| Crystal | System | Functional | Remark | Result |
|---|---|---|---|---|
| fourth transition state in the aqueous cleavage of the Sn-O bond of Sn(OH)3-OSi(OH)3 (a cluster model of a silicate of Sn) by HF2⁻ | 3 further explicit waters, etchant at 1 mol/L, a path on which the metal first binds the new group; at this point: Sn-O breaks | B3LYP-D4/C-PCM | - | Sn–O_LG distance (LG: leaving group) 3.298 angstrom; unsigned wavenumber of the imaginary mode 46 cm⁻¹ |
| first transition state in the aqueous cleavage of the Sn-O bond of Sn(CH3)(OH)2-OSn(OH)2CH3 (a cluster model of a tin-oxo resist) by HF with H3O⁺ | 3 further explicit waters, etchant at 1 mol/L, its parts already together, a path on which the metal first binds the new group; at this point: Sn-F forms | B3LYP-D4/C-PCM | - | Sn–O_LG distance (LG: leaving group) 2.084 angstrom; unsigned wavenumber of the imaginary mode 75 cm⁻¹; r(Sn–F, forming) 2.883 angstrom; entering group–reaction centre–leaving group angle 57 ° |
| second transition state in the aqueous cleavage of the Sn-O bond of Sn(OH)3-OIn(OH)2(H2O) (a cluster model of an oxide of In, Ga, Zn or Sn, such as IGZO or ITO) by HF2⁻ | 3 further explicit waters, etchant at 1 mol/L, a path on which the metal first binds the new group; at this point: Sn-F forms | B3LYP-D4/C-PCM | - | Sn–O_LG distance (LG: leaving group) 2.127 angstrom; unsigned wavenumber of the imaginary mode 97 cm⁻¹; r(Sn–F, forming) 3.027 angstrom; entering group–reaction centre–leaving group angle 79 ° |
| first intermediate in the aqueous cleavage of the Sn-O bond of Sn(OH)3-OZn(OH)(H2O)2 (a cluster model of an oxide of In, Ga, Zn or Sn, such as IGZO or ITO) by HF | 3 further explicit waters, etchant at 1 mol/L, a path on which the metal first binds the new group; at this point: with the bond whole and a new group other than water on the metal | B3LYP-D4/C-PCM | - | Sn–O_LG distance (LG: leaving group) 2.124 angstrom; Sn-F bond length (entering group) 2.047 angstrom; angle between the newly formed bond and the leaving-group bond 87 ° |
| the third intermediate in the aqueous cleavage of the Sn-O bond of Sn(OH)3-OGa(OH)2(H2O) (a cluster model of an oxide of In, Ga, Zn or Sn, such as IGZO or ITO) by H2O2 (keeping its O-O bond) | 3 further explicit waters, etchant at 1 mol/L, a path on which the metal first binds the new group; at this point: with the bond whole and a new group other than water on the metal | B3LYP-D4/C-PCM | - | Sn–O_LG distance (LG: leaving group) 2.715 angstrom |
| gaseous Sn(OEt) | name: ethoxotin | ωB97X-D3(BJ) | - | distance between Sn and O 1.970 angstrom |
| the intermediate in the aqueous cleavage of the Sn-O bond of Sn(OH)3-OSn(OH)3 (a cluster model of SnO2) by HF | 2 further explicit waters, etchant at 1 mol/L, a path on which the metal first binds the new group; at this point: with the bond whole and a new group other than water on the metal | B3LYP-D4/C-PCM | - | Sn–O_LG distance (LG: leaving group) 2.108 angstrom; Sn-F bond length (entering group) 2.005 angstrom; angle between the newly formed bond and the leaving-group bond 88 ° |
| first transition state in the aqueous cleavage of the Sn-O bond of Sn(OH)3-OZn(OH)(H2O)2 (a cluster model of an oxide of In, Ga, Zn or Sn, such as IGZO or ITO) by HF | 3 further explicit waters, etchant at 1 mol/L, a path on which the metal first binds the new group; at this point: Sn-F forms | B3LYP-D4/C-PCM | - | Sn–O_LG distance (LG: leaving group) 2.093 angstrom; unsigned wavenumber of the imaginary mode 91 cm⁻¹; r(Sn–F, forming) 2.969 angstrom; entering group–reaction centre–leaving group angle 86 ° |
| second intermediate in the aqueous cleavage of the Sn-O bond of Sn(OH)3-OSi(OH)3 (a cluster model of a silicate of Sn) by HF with H3O⁺ | 3 further explicit waters, etchant at 1 mol/L, its parts already together, a path on which the metal first binds the new group; at this point: with the bond whole and a new group other than water on the metal | B3LYP-D4/C-PCM | - | Sn–O_LG distance (LG: leaving group) 2.206 angstrom; Sn-F bond length (entering group) 1.992 angstrom; angle between the newly formed bond and the leaving-group bond 178 ° |
| the third intermediate in the aqueous cleavage of the Sn-O bond of Sn(OH)3-OSn(OH)3 (a cluster model of SnO2) by NH2OH (by its O) | 3 further explicit waters, etchant at 1 mol/L, a path on which the metal first binds the new group; at this point: with the bond whole and a new group other than water on the metal | B3LYP-D4/C-PCM | - | Sn–O_LG distance (LG: leaving group) 2.676 angstrom |
| gaseous Sn(OH)3 | name: trihydroxotin | ωB97X-D3(BJ) | - | centre-to-ligand Sn–O distance 1.968 angstrom; ∠O–Sn–O 106 ° |
| third transition state in the aqueous cleavage of the Sn-O bond of Sn(OH)3-OSn(OH)2CH3 (a cluster model of a tin-oxo resist) by H2O2 (keeping its O-O bond) | 3 further explicit waters, etchant at 1 mol/L, a path on which the metal first binds the new group; at this point: Sn-O breaks | B3LYP-D4/C-PCM | - | Sn–O_LG distance (LG: leaving group) 3.291 angstrom; unsigned wavenumber of the imaginary mode 61 cm⁻¹ |
| first transition state in SnO₂ etching by aqueous HF with H₃O⁺, modeled as Sn-O bond breaking in the Sn(OH)₂F-OSn(OH)₃ cluster | 3 further explicit waters, etchant at 1 mol/L, its parts already together, a path on which the metal first binds the new group; at this point: Sn-F forms and 2 H transfers | B3LYP-D4/C-PCM | the vibrations don't confirm a saddle | Sn–O_LG distance (LG: leaving group) 2.143 angstrom; r(Sn–F, forming) 3.307 angstrom; entering group–reaction centre–leaving group angle 90 ° |
| transition state in the aqueous cleavage of the Sn-O bond of Sn(OH)3-OSn(OH)3 (a cluster model of SnO2) by OH⁻ | 4 further explicit waters, etchant at 1 mol/L, hydrolysis; at this point: Sn-O breaks | B3LYP-D4/C-PCM | - | Sn–O_LG distance (LG: leaving group) 2.931 angstrom; unsigned wavenumber of the imaginary mode 103 cm⁻¹ |
| third transition state in the aqueous cleavage of the Sn-O bond of Sn(OH)3-OZn(OH)(H2O)2 (a cluster model of an oxide of In, Ga, Zn or Sn, such as IGZO or ITO) by H3PO4 | 3 further explicit waters, etchant at 1 mol/L, a path on which the metal first binds the new group; at this point: Sn-O breaks | B3LYP-D4/C-PCM | - | Sn–O_LG distance (LG: leaving group) 3.189 angstrom; unsigned wavenumber of the imaginary mode 86 cm⁻¹ |
| third transition state in the aqueous cleavage of the Sn-O bond of Sn(OH)3-OSn(OH)3 (a cluster model of SnO2) by oxalic acid | 3 further explicit waters, etchant at 1 mol/L, a path on which the metal first binds the new group; at this point: Sn-O forms | B3LYP-D4/C-PCM | - | Sn–O_LG distance (LG: leaving group) 2.105 angstrom; unsigned wavenumber of the imaginary mode 63 cm⁻¹; r(Sn–O, forming) 3.189 angstrom; entering group–reaction centre–leaving group angle 54 ° |
| the second intermediate in the aqueous cleavage of the Sn-O bond of Sn(OH)3-OZn(OH)(H2O)2 (a cluster model of an oxide of In, Ga, Zn or Sn, such as IGZO or ITO) by HF with H3O⁺ | 3 further explicit waters, etchant at 1 mol/L, its parts already together, a path on which the metal first binds the new group; at this point: with the bond whole and a new group other than water on the metal | B3LYP-D4/C-PCM | - | Sn–O_LG distance (LG: leaving group) 2.447 angstrom; Sn-F bond length (entering group) 2.012 angstrom; angle between the newly formed bond and the leaving-group bond 179 ° |
| reaction intermediate for cleavage of the Sn–O bond in Sn(OH)₂F-OSn(OH)₃ (SnO₂ cluster model) by HF in aqueous solution | 3 further explicit waters, etchant at 1 mol/L, a path on which the metal first binds the new group; at this point: with the bond whole and a new group other than water on the metal | B3LYP-D4/C-PCM | - | Sn–O_LG distance (LG: leaving group) 2.085 angstrom |
| first transition state in the aqueous cleavage of the Sn-O bond of Sn(CH3)(OH)2-OSn(OH)2CH3 (a cluster model of a tin-oxo resist) by HO2⁻ (keeping its O-O bond) | 3 further explicit waters, etchant at 1 mol/L, a path on which the metal first binds the new group; at this point: Sn-O forms | B3LYP-D4/C-PCM | - | Sn–O_LG distance (LG: leaving group) 1.987 angstrom; unsigned wavenumber of the imaginary mode 61 cm⁻¹; r(Sn–O, forming) 3.474 angstrom; entering group–reaction centre–leaving group angle 87 ° |
| the intermediate in the aqueous cleavage of the Sn-O bond of Sn(OH)3-OSn(OH)3 (a cluster model of SnO2) by HF2⁻ | no further explicit waters, etchant at 1 mol/L, a path on which the metal first binds the new group; at this point: with the bond whole and a new group other than water on the metal | B3LYP-D4/C-PCM | - | Sn–O_LG distance (LG: leaving group) 1.993 angstrom; Sn-F bond length (entering group) 2.030 angstrom; angle between the newly formed bond and the leaving-group bond 90 ° |
| second intermediate in the aqueous cleavage of the Sn-O bond of Sn(OH)3-OSn(OH)3 (a cluster model of SnO2) by NH2OH (by its O) | 3 further explicit waters, etchant at 1 mol/L, a path on which the metal first binds the new group; at this point: with the bond whole and a new group other than water on the metal | B3LYP-D4/C-PCM | - | Sn–O_LG distance (LG: leaving group) 2.150 angstrom |
| transition state in the aqueous cleavage of the Sn-O bond of Sn(OH)3-OSn(OH)3 (a cluster model of SnO2) by acid hydrolysis with H3O⁺ | 3 further explicit waters, etchant at 1 mol/L, hydrolysis; at this point: Sn-O breaks | B3LYP-D4/C-PCM | - | Sn–O_LG distance (LG: leaving group) 3.183 angstrom; unsigned wavenumber of the imaginary mode 54 cm⁻¹ |
| the first transition state in the aqueous cleavage of the Sn-O bond of Sn(OH)3-OSn(OH)3 (a cluster model of SnO2) by NH2OH (by its O) | 3 further explicit waters, etchant at 1 mol/L, a path on which the metal first binds the new group; at this point: Sn-O forms | B3LYP-D4/C-PCM | - | Sn–O_LG distance (LG: leaving group) 2.136 angstrom; unsigned wavenumber of the imaginary mode 64 cm⁻¹; r(Sn–O, forming) 3.262 angstrom; entering group–reaction centre–leaving group angle 80 ° |
| second intermediate in the aqueous cleavage of the Sn-O bond of Sn(CH3)(OH)2-OSn(OH)2CH3 (a cluster model of a tin-oxo resist) by HF | 3 further explicit waters, etchant at 1 mol/L, a path on which the metal first binds the new group; at this point: with the bond whole and a new group other than water on the metal | B3LYP-D4/C-PCM | - | Sn–O_LG distance (LG: leaving group) 2.207 angstrom; Sn-F bond length (entering group) 2.059 angstrom; angle between the newly formed bond and the leaving-group bond 166 ° |
| intermediate in the aqueous cleavage of the Sn-O bond of Sn(OH)3-OSn(OH)3 (a cluster model of SnO2) by HF with H3O⁺ | 3 further explicit waters, etchant at 1 mol/L, its parts already together, a path on which the metal first binds the new group; at this point: with the bond whole and a new group other than water on the metal | B3LYP-D4/C-PCM | - | Sn–O_LG distance (LG: leaving group) 2.094 angstrom; Sn-F bond length (entering group) 1.997 angstrom; angle between the newly formed bond and the leaving-group bond 89 ° |
| the first transition state in the aqueous cleavage of the Sn-O bond of Sn(OH)3-OGa(OH)2(H2O) (a cluster model of an oxide of In, Ga, Zn or Sn, such as IGZO or ITO) by HF | 3 further explicit waters, etchant at 1 mol/L, a path on which the metal first binds the new group; at this point: Sn-F forms | B3LYP-D4/C-PCM | - | Sn–O_LG distance (LG: leaving group) 2.128 angstrom; unsigned wavenumber of the imaginary mode 65 cm⁻¹; r(Sn–F, forming) 3.303 angstrom; entering group–reaction centre–leaving group angle 85 ° |
| the first transition state in the aqueous cleavage of the Sn-O bond of Sn(CH3)(OH)2-OSn(OH)2CH3 (a cluster model of a tin-oxo resist) by HCl | 3 further explicit waters, etchant at 1 mol/L, its parts already together, a path on which the metal first binds the new group; at this point: Sn-Cl forms and H transfer | B3LYP-D4/C-PCM | - | Sn–O_LG distance (LG: leaving group) 2.016 angstrom; unsigned wavenumber of the imaginary mode 48 cm⁻¹; r(Sn–Cl, forming) 3.340 angstrom; entering group–reaction centre–leaving group angle 87 ° |
| reaction intermediate for cleavage of the Sn–O bond in Sn(OH)₃-OSn(OH)₃ (SnO₂ cluster model) by NH₃ in aqueous solution | 3 further explicit waters, etchant at 1 mol/L, a path on which the metal first binds the new group; at this point: with the bond whole and a new group other than water on the metal | B3LYP-D4/C-PCM | - | Sn–O_LG distance (LG: leaving group) 2.167 angstrom; Sn-N bond length (entering group) 2.237 angstrom; angle between the newly formed bond and the leaving-group bond 85 ° |
| TS2 for cleavage of the Sn–O bond of the SnO₂ model cluster Sn(OH)₃-OSn(OH)₃ by HF in water | no further explicit waters, etchant at 1 mol/L, a path on which the metal first binds the new group; at this point: H transfer | B3LYP-D4/C-PCM | - | Sn–O_LG distance (LG: leaving group) 2.082 angstrom; unsigned wavenumber of the imaginary mode 1306 cm⁻¹ |
| second intermediate in the aqueous cleavage of the Sn-O bond of Sn(OH)3-OSi(OH)3 (a cluster model of a silicate of Sn) by H3PO4 | 3 further explicit waters, etchant at 1 mol/L, a path on which the metal first binds the new group; at this point: with the bond whole and a new group other than water on the metal | B3LYP-D4/C-PCM | - | Sn–O_LG distance (LG: leaving group) 2.233 angstrom |
| first TS of Sn-O cleavage (SnO₂ cluster model Sn(OH)₃-OSn(OH)₃, etching species F⁻, aqueous) | 3 further explicit waters, etchant at 1 mol/L, a path on which the metal first binds the new group; at this point: Sn-F forms and 2 H transfers | B3LYP-D4/C-PCM | - | Sn–O_LG distance (LG: leaving group) 2.165 angstrom; unsigned wavenumber of the imaginary mode 68 cm⁻¹; r(Sn–F, forming) 2.954 angstrom; entering group–reaction centre–leaving group angle 87 ° |
| gaseous SnOF | name: fluorooxotin | ωB97X-D3(BJ) | - | distance between Sn and O 1.996 angstrom; distance between Sn and F 1.936 angstrom; F-Sn-O bond angle 94 ° |